rhombohedral Fe(OH)₃ (iron trihydroxide) (R3c) by r2SCAN+U+rVV10 → total magnetic moment per atom 0.00 Bohr magnetons per atom
rhombohedral Pt₃SrBaLi (R3m) by rev-vdW-DF2 → total magnetic moment per atom 0.00 Bohr magnetons per atom
orthorhombic GeC₄F₄ (P2₁2₁2) by r2SCAN+rVV10 → total magnetic moment per atom 0.00 Bohr magnetons per atom
trigonal Fe₃HfMgGe (P-3m1) by DFT (r2SCAN) → total magnetic moment per atom 0.00 Bohr magnetons per atom
tetragonal YAgTe₂ (P-42₁m) by r2SCAN+rVV10 → total magnetic moment per atom 0.00 Bohr magnetons per atom
tetragonal V₄O₉F₂ (I4mm) by r2SCAN+U → total magnetic moment per atom 0.00 Bohr magnetons per atom
tetragonal Ac₂SrP₂ (P4/nmm) by DFT (r2SCAN) → total magnetic moment per atom 0.05 Bohr magnetons per atom
monoclinic Se₂S₃Cl₂ (C2) by r2SCAN+D4 → total magnetic moment per atom 0.00 Bohr magnetons per atom
Cu2Mg7O10 (C2/m) by r2SCAN+rVV10 (remark: the magnetic order is undecided) → total magnetic moment per atom 0.21 Bohr magnetons per atom
triclinic TcVAcSrO₆ (P-1) by DFT (r2SCAN) → total magnetic moment per atom 0.10 Bohr magnetons per atom
monoclinic Ge₃O₄F₄ (P2/m) by r2SCAN+rVV10 → total magnetic moment per atom 0.00 Bohr magnetons per atom
trigonal AgLaTe₂ (P-3m1) by DFT (r2SCAN) → total magnetic moment per atom 0.00 Bohr magnetons per atom